Simulation summary

Mg₈ScPt₆ (space group #148) | r²SCAN | formation energy from the elements -0.81 eV per atom
ordered InP₀.₅As₀.₅ (space group #29), neutral In-site vacancy (V_In) (next to 3 As and 1 P), 32-atom cell, from the pure elements | LDA (remark: doubtful: it includes the strain energy of another functional's geometry) | ΔEf 2.78 eV